- NiPd4Fe4 (space group I4/mmm, #139): EAM (force field) VRH shear modulus G 50.22 GPa, Hill Young's modulus E_H 137.1 GPa, C11 256.7 GPa, C12 100.8 GPa, C13 152.5 GPa, C33 199.7 GPa
- CaPdBi (space group Pnma), (100) surface, 11.1 Å film: r2SCAN E_surf 0.8 J/m²
- AlZn3Pt4Sr2 (space group P-4m2, #115), neutral Zn-site vacancy (V_Zn) (4-fold site), 40-atom cell: WC mean density of states in a window of roughly ±0.4 eV centred on E_F 0.333 states/eV per atom
- Ti5Al2CN2 (space group R-3m), neutral Ti vacancy (next to 3 C), 40-atom cell: r2SCAN mean density of states in a window of roughly ±0.4 eV centred on E_F 0.539 states/eV per atom
- Ta2NbMoSe8 (space group P-6m2), neutral Se vacancy (site 1 of 4), 36-atom cell, from the pure elements: HSE06 (remark: doubtful: it includes the strain energy of another functional's geometry) formation energy E_f 3.5 eV
- In2GaAsSb2 (space group I-4m2), neutral Sb vacancy, 30-atom cell, from the pure elements: PBEsol (remark: doubtful) formation energy E_f 2.2 eV
- SnS2 (space group R-3m, #166), 2D slab, 3 layers: HSE12s calculated energy gap 2.4 eV [lab value: SnS2 (P-3m1): band gap = 2.27 eV (monolayer)]
- AlB2N3 (space group Pm, #6), neutral Al-site vacancy (V_Al) (site 2 of 2), 48-atom cell: r²SCAN+D4 calculated widest gap in the density of states around E_F 1.944 eV, calculated E_gap (HOMO-LUMO) 1.050 eV
- MnTlAsI6(11-20) (space group P312, #149), 3.7 Å film: r2SCAN largest local spin magnetic moment μ_spin 4.390 μ_B
- HfCu2S2Se (space group P-1, #2), P-for-Se substitution (P_Se), 1 in 4: HSE06 calculated widest gap in the density of states around E_F 0.948 eV, calculated E_gap (HOMO-LUMO) 0.000 eV
- 1T-VSe2, Sc-for-vanadium substitution (Sc_V), 1 in 9: rVV10 energy of substitution -1.7 eV
- InCuNi4 (space group F-43m, #216), neutral In-on-Ni antisite defect (In_Ni), 24-atom cell, from the pure elements: SevenNet-0 (machine-learned potential) (remark: not the ground state) formation energy E_f 0.6 eV
- Co2Pt2NiRh2 (space group Pm): r2SCAN (remark: doubtful: it includes the strain energy of another functional's geometry) formation energy referenced to the R3m phases of Co2Pt2Ni3 and Co2Pt2Rh3 9.646 meV/atom
- MgRbSb (space group P4/nmm, #129): LDA C13 15.90 GPa, C33 38.53 GPa, C44 9.80 GPa, Poisson's ratio (Hill) 0.260, speed of sound (longitudinal, polycrystalline) 3.356 km/s, transverse acoustic velocity v_T in polycrystalline form 1.912 km/s
- rhombohedral perovskite CuLaO3, Re-for-Cu substitution (Re_Cu), 1 in 8: r2SCAN (remark: doubtful: two programs disagree under PBEsol) energy of substitution -5.0 eV
- BaLaZn2Si2 (space group P-3m1), (11-20) surface, 8.5 Å film: r²SCAN+SOC mean density of states in a window of roughly ±0.2 eV centred on E_F 0.459 states/eV per atom